Simulation summary

r²SCAN+D3(BJ) run on HfSnS2Te2 in P-3m1 finished: lattice constant a = 3.801 Å, lattice constant c = 12.66 Å
r2SCAN run on LiIrBi2O6 in R3, Te_Bi center (site 1 of 2), sublattice concentration 1/8 finished: lattice constant a = 5.599 Å, lattice constant c = 14.00 Å, mean distance from the doped site to its 6 nearest neighbours = 2.212 Å, change in volume per atom = 0.325 %
HSE06 run on Cs2Sr2PAs in P4mm, Si_As center, x_Si = 12.5% finished: lattice constant a = 5.451 Å, lattice constant c = 8.191 Å, mean distance from the doped site to its 4 nearest neighbours = 3.202 Å, change in volume per atom = 0.477 %
r2SCAN run on Ti3Sn in Pm-3m, Sb_Sn center, sublattice concentration 1/8 finished: lattice constant a = 4.154 Å, mean distance from the doped site to its 12 nearest neighbours = 2.931 Å, change in volume per atom = -0.066 %
r²SCAN+D3(BJ) run on Hf2Zr2SSe7 in P3m1, As substituting for Se (site 2 of 7), 1 in 28 finished: lattice constant a = 3.754 Å, lattice constant c = 24.33 Å, mean distance from the doped site to its 3 nearest neighbours = 2.688 Å, change in volume per atom = -1.102 %
r2SCAN run on HfZrCS in P-3m1 finished: lattice constant a = 3.402 Å, lattice constant c = 12.12 Å
r2SCAN run on Mg2Sn2PAs3 in C2, Pb_Sn center, sublattice concentration 1/8 finished: lattice constant a = 13.28 Å, lattice constant b = 6.074 Å, lattice constant c = 6.036 Å, mean distance from the doped site to its 4 nearest neighbours = 2.682 Å, change in volume per atom = 0.687 %
r2SCAN run on LaIrAl2 in R3m, Co substituting for Ir, 1 in 16 finished: lattice constant a = 4.359 Å, lattice constant c = 15.99 Å, mean distance from the doped site to its 7 nearest neighbours = 2.547 Å, change in volume per atom = -0.384 %
HSE06 run on Rb2VF2Cl4 in C2/m finished: lattice constant a = 9.306 Å, lattice constant b = 10.21 Å, lattice constant c = 6.800 Å, density = 2.746 g/cm³, mean distance to the nearest neighbour = 2.348 Å, β of the conventional cell = 131.3 °
r2SCAN run on Pt2CoAl3 in P4/mmm finished: lattice constant a = 2.828 Å, lattice constant c = 9.995 Å, density = 11.01 g/cm³, mean distance to the nearest neighbour = 2.566 Å, mean distance from Co to its 8 nearest neighbours = 2.459 Å
r2SCAN run on In2GaAlO6 in P1 finished: lattice constant a = 3.123 Å, lattice constant b = 6.266 Å, lattice constant c = 6.406 Å
HSE06+D3 run on LiScI4 in C2/m finished: lattice constant a = 15.74 Å, lattice constant b = 4.166 Å, lattice constant c = 7.237 Å, density = 4.395 g/cm³, mean distance to the nearest neighbour = 2.876 Å, β of the conventional cell = 117.0 °
PBEsol run on Ba2UMnO6 in Fm-3m, W substituting for U, 1 in 4 finished: lattice constant a = 8.268 Å, mean distance from the doped site to its 6 nearest neighbours = 1.923 Å, change in volume per atom = -3.231 %
PBEsol run on Bi2GeO5 in Cm finished: lattice constant a = 7.520 Å, lattice constant b = 8.192 Å, lattice constant c = 5.630 Å
r2SCAN run on Au2Sb in P63/mmc finished: lattice constant a = 4.125 Å, lattice constant c = 8.921 Å, density = 13.03 g/cm³, mean distance to the nearest neighbour = 2.791 Å, shortest distance between two atoms = 2.773 Å
r2SCAN run on C15 RbBi2, potassium incorporated on the rubidium sublattice, doped with 12.5% potassium finished: lattice constant a = 9.590 Å, mean distance from the doped site to its 16 nearest neighbours = 4.009 Å, change in volume per atom = -0.436 %
r2SCAN run on Mg2HfIn in P4/mmm, Nb_Hf center, sublattice concentration 1/8 finished: lattice constant a = 4.312 Å, lattice constant c = 4.482 Å, mean distance from the doped site to its 12 nearest neighbours = 3.051 Å, change in volume per atom = -0.919 %
r2SCAN run on HgGa4P4Se in Cm finished: lattice constant a = 6.763 Å, lattice constant b = 3.905 Å, lattice constant c = 16.57 Å
r2SCAN run on SrSn2 in P-3m1, As_Sn center, sublattice concentration 1/18 finished: lattice constant a = 4.581 Å, lattice constant c = 5.422 Å, mean distance from the doped site to its 3 nearest neighbours = 2.834 Å, change in volume per atom = -0.770 %
r2SCAN run on Mg3Zn4Se7 in R3m, Al_Zn center (site 3 of 4), x_Al = 8.33% finished: lattice constant a = 4.117 Å, lattice constant c = 70.00 Å, mean distance from the doped site to its 4 nearest neighbours = 2.440 Å, change in volume per atom = 1.056 %
r2SCAN run on IrSn in P-3m1, Mg substituting for Sn, 1 in 18 finished: lattice constant a = 3.981 Å, lattice constant c = 5.642 Å, mean distance from the doped site to its 6 nearest neighbours = 2.752 Å, change in volume per atom = -0.297 %
r2SCAN run on CoPtNi2Al2 in P4mm finished: lattice constant a = 2.851 Å, lattice constant c = 8.991 Å
r2SCAN run on SrVSi2O7 in P21/m, Nb_V center, sublattice concentration 1/4 finished: lattice constant a = 5.337 Å, lattice constant b = 7.061 Å, lattice constant c = 7.767 Å, mean distance from the doped site to its nearest neighbour = 1.751 Å, change in volume per atom = 0.881 %
r2SCAN run on Zr2TiNbN4 in P-6m2 finished: lattice constant a = 3.066 Å, lattice constant c = 10.85 Å, density = 7.129 g/cm³, mean distance to the nearest neighbour = 2.205 Å, shortest distance between two atoms = 2.172 Å